Computed values

When CsLi6Ti12B32 [P6/mmm] is calculated with r²SCAN, the volumetric mass density is 3.53 g cm⁻³, the energy above the lowest-energy combination of other phases is 36 meV per atom, the E_coh per atom is 6.00 eV per atom and the DOS(EF) is 0.09 per eV per atom.

We ran r²SCAN on Ce2ZrO6 [P21/m] and found that its volumetric mass density is 6.80 g cm⁻³, its energy above the lowest-energy combination of other phases is 43 meV per atom and its E_coh per atom is 7.09 eV per atom.

When TlSr2InV2O10 [P-1, #2] is calculated with r²SCAN, the volumetric mass density is 5.39 g cm⁻³, the energy above the lowest-energy combination of other phases is 17 meV per atom and the E_coh per atom is 5.34 eV per atom.

When Th2MoO5 [I4/m, #87] is calculated with r²SCAN, the volumetric mass density is 9.25 g cm⁻³, the energy above the lowest-energy combination of other phases is 118 meV per atom and the E_coh per atom is 7.39 eV per atom.

When K2Th2As3 [R-3m, #166] is calculated with rev-vdW-DF2, the volumetric mass density is 5.17 g cm⁻³, the energy above the lowest-energy combination of other phases is 28 meV per atom and the DOS(EF) is 0.33 per eV per atom.

We ran r2SCAN+U on Li2Mg6HfW3O18 [P3, #143] and found that its volumetric mass density is 6.17 g cm⁻³.

We ran r²SCAN on Mg2Cr8Ir4Pd9Ag [P4/mmm, #123] and found that its volumetric mass density is 10.98 g cm⁻³, its energy above the lowest-energy combination of other phases is -3 meV per atom, its E_coh per atom is 4.44 eV per atom and its DOS(EF) is 0.46 per eV per atom.

We ran r2SCAN+rVV10 on BaLuYSn2Se [Pmmn] and found that its volumetric mass density is 6.81 g cm⁻³, its energy above the lowest-energy combination of other phases is 72 meV per atom, its E_coh per atom is 4.74 eV per atom and its DOS(EF) is 0.38 per eV per atom.

When Cu2MgSiSe4 [I-42m, #121] is calculated with r2SCAN+rVV10, the volumetric mass density is 4.75 g cm⁻³, the energy above the lowest-energy combination of other phases is 22 meV per atom and the E_coh per atom is 3.84 eV per atom. Measurements on Cu2MgSiSe4 (phase not stated) find a density of 4.676 g/cm³ (single crystal, orthorhombic, calculated from X-ray cell).

We ran r²SCAN on Yb2Ta7C8 [P-3m1, #164] and found that its volumetric mass density is 13.33 g cm⁻³, its energy above the lowest-energy combination of other phases is 50 meV per atom, its E_coh per atom is 7.72 eV per atom and its DOS(EF) is 0.43 per eV per atom.

We ran r²SCAN on CaY2Co [Pnma, #62] and found that its volumetric mass density is 4.13 g cm⁻³, its energy above the lowest-energy combination of other phases is 148 meV per atom, its E_coh per atom is 3.67 eV per atom and its DOS(EF) is 1.11 per eV per atom.

When AcMgNi4 [F-43m, #216] is calculated with r²SCAN, the volumetric mass density is 8.67 g cm⁻³, the energy above the lowest-energy combination of other phases is 71 meV per atom, the E_coh per atom is 4.09 eV per atom and the DOS(EF) is 0.67 per eV per atom.

When CsC8Bi3 [P2_1/m, #11] is calculated with r2SCAN+rVV10, the volumetric mass density is 5.54 g cm⁻³, the energy above the lowest-energy combination of other phases is 51 meV per atom, the E_coh per atom is 5.89 eV per atom and the DOS(EF) is 0.13 per eV per atom.

We ran PBEsol on Cs3TlLa4Ta4WO21 [Pm, #6] and found that its volumetric mass density is 6.53 g cm⁻³ and its energy above the lowest-energy combination of other phases is 73 meV per atom.

When Li4Ni9O11 [R-3m, #166] is calculated with r2SCAN+U+rVV10, the volumetric mass density is 5.79 g cm⁻³ and the energy above the lowest-energy combination of other phases is 30 meV per atom.

When Sc6Hf2WC8 [P-31m, #162] is calculated with r²SCAN, the volumetric mass density is 6.74 g cm⁻³, the energy above the lowest-energy combination of other phases is 52 meV per atom, the E_coh per atom is 6.90 eV per atom and the DOS(EF) is 0.15 per eV per atom.

We ran r²SCAN on AgMgPS4 [Pna2_1, #33] and found that its volumetric mass density is 3.15 g cm⁻³, its energy above the lowest-energy combination of other phases is 31 meV per atom and its E_coh per atom is 3.49 eV per atom.

When TaMnCo2Sb2 [P-4m2, #115] is calculated with r²SCAN, the volumetric mass density is 9.64 g cm⁻³, the E_coh per atom is 4.55 eV per atom and the DOS(EF) is 0.283 per eV per atom.

We ran r2SCAN+rVV10 on ZrTa2S7 [P2_1/m, #11] and found that its volumetric mass density is 5.46 g cm⁻³, its energy above the lowest-energy combination of other phases is 35 meV per atom, its E_coh per atom is 5.69 eV per atom and its DOS(EF) is 0.10 per eV per atom.

We ran r²SCAN on KW2O6 [Cmmm] and found that its volumetric mass density is 6.42 g cm⁻³, its energy above the lowest-energy combination of other phases is 76 meV per atom, its E_coh per atom is 6.06 eV per atom and its DOS(EF) is 0.13 per eV per atom.

We ran r²SCAN on CsSc4Zr2N7 [R-3m] and found that its volumetric mass density is 5.35 g cm⁻³, its energy above the lowest-energy combination of other phases is 32 meV per atom and its E_coh per atom is 6.24 eV per atom.

When tantalum hemicarbide [P6_3/mmc, #194] is calculated with r²SCAN, the volumetric mass density is 14.64 g cm⁻³, the energy above the lowest-energy combination of other phases is 432 meV per atom, the E_coh per atom is 8.11 eV per atom and the DOS(EF) is 0.26 per eV per atom. Measurements on Ta2C (P-3m1) find a density of 15.04 g/cm³ (X-ray). Measurements on Ta2C (hexagonal) find a cohesive energy of 8.58 eV per atom (atomization energy from thermochemical data at 298 K).

We ran r²SCAN on NdBi11SbOSe7 [Cm, #8] and found that its volumetric mass density is 7.89 g cm⁻³, its energy above the lowest-energy combination of other phases is 84 meV per atom and its DOS(EF) is 0.15 per eV per atom.

We ran r²SCAN on niobia [C2, #5] and found that its volumetric mass density is 4.50 g cm⁻³ and its E_coh per atom is 6.70 eV per atom. Experiment gives Nb2O5 (phase not stated) a density of 4.47 g/cm³ (given as specific gravity) and a cohesive energy of 6.85 eV per atom (atomization enthalpy at 298 K, from measured heats, thermochemical cycle).